Within PBE, GeZr2NbO8 (P-4m2) is found to have a volume of 11 Å³ per atom.